## MgCp2 adsorbed on amorphous SiO2 with 4.1 Si-CH3 per nm², coverage 0.69 per nm², intact
r2SCAN+rVV10 results
remark: not checked against measurements; one small patch, and a learned potential made the glass
energy of adsorption, negative when adsorption is favorable: -0.51 eV